Computed values

r²SCAN+rVV10 shifted to the HSE06 gap predicts that hexagonal BiRb3 has a calculated onset above band gap of 0.22 eV, an onset of direct absorption at 10 per μm of 1.63 eV, a direct absorption at 589 nm of 23 per μm and an efficiency of an ideal solar cell 0.5 μm thick by direct absorption of 4.5 %.
r²SCAN shifted to the HSE06 gap predicts that Rb2CmF6 in P-62m has a calculated onset above band gap of 0.05 eV, an onset of direct absorption at 10 per μm of 1.99 eV, a direct absorption at 589 nm of 18 per μm and an efficiency of an ideal solar cell 0.5 μm thick by direct absorption of 22.3 %.
r²SCAN shifted to the HSE06 gap gives tetragonal ZrAmBa2O6 in P4/mmm a calculated onset above band gap of 0.83 eV, an onset of direct absorption at 10 per μm of 4.53 eV, a direct absorption at 589 nm of 0.00 per μm and an efficiency of an ideal solar cell 0.5 μm thick by direct absorption of 1.9 %.
r²SCAN shifted to the HSE06 gap gives Sc2NiPtSb2 in Pm a calculated onset above band gap of 1.02 eV, an onset of direct absorption at 10 per μm of 1.55 eV, a direct absorption at 589 nm of 31 per μm and an efficiency of an ideal solar cell 0.5 μm thick by direct absorption of 3.2 %.
r²SCAN+rVV10 shifted to the HSE06 gap predicts that triclinic PdSBr2 in P-1 has a calculated onset above band gap of 0.25 eV, an onset of direct absorption at 10 per μm of 2.59 eV, a direct absorption at 589 nm of 0.00 per μm and an efficiency of an ideal solar cell 0.5 μm thick by direct absorption of 13.0 %.
r²SCAN+U shifted to the HSE06 gap predicts that monoclinic VAm2MgO6 in C2/m has a calculated onset above band gap of 0.25 eV, an onset of direct absorption at 10 per μm of 2.54 eV, a direct absorption at 589 nm of 0.00 per μm and an efficiency of an ideal solar cell 0.5 μm thick by direct absorption of 11.4 %.
r²SCAN+rVV10 shifted to the HSE06 gap gives trigonal NaCsAsH in P3m1 a calculated onset above band gap of 0.19 eV, an onset of direct absorption at 10 per μm of 2.82 eV, a direct absorption at 589 nm of 3.7 per μm and an efficiency of an ideal solar cell 0.5 μm thick by direct absorption of 21.7 %.
r²SCAN shifted to the HSE06 gap gives triclinic OsCuLaSrO6 in P1 a calculated onset above band gap of 0.14 eV, an onset of direct absorption at 10 per μm of 2.51 eV, a direct absorption at 589 nm of 0.00 per μm and an efficiency of an ideal solar cell 0.5 μm thick by direct absorption of 12.2 %.
r²SCAN+rVV10 shifted to the HSE06 gap gives trigonal NpTl2Br6 in P-31m a calculated onset above band gap of 0.44 eV, an onset of direct absorption at 10 per μm of 3.64 eV, a direct absorption at 589 nm of 0.00 per μm and an efficiency of an ideal solar cell 0.5 μm thick by direct absorption of 7.0 %.
r²SCAN shifted to the HSE06 gap predicts that monoclinic In2ZnAg2S5 in Cm has a calculated onset above band gap of 0.41 eV, an onset of direct absorption at 10 per μm of 3.02 eV, a direct absorption at 589 nm of 4.6 per μm and an efficiency of an ideal solar cell 0.5 μm thick by direct absorption of 26.0 %.
r²SCAN+rVV10 shifted to the HSE06 gap predicts that monoclinic ordered SnTe0.25S0.75 in Pm has a calculated onset above band gap of 0.43 eV, an onset of direct absorption at 10 per μm of 1.81 eV, a direct absorption at 589 nm of 43 per μm and an efficiency of an ideal solar cell 0.5 μm thick by direct absorption of 17.1 %.
r²SCAN+U shifted to the HSE06 gap predicts that triclinic Ti8O15 in P1 has a calculated onset above band gap of 0.11 eV, an onset of direct absorption at 10 per μm of 1.49 eV, a direct absorption at 589 nm of 8.9 per μm and an efficiency of an ideal solar cell 0.5 μm thick by direct absorption of 28.4 %.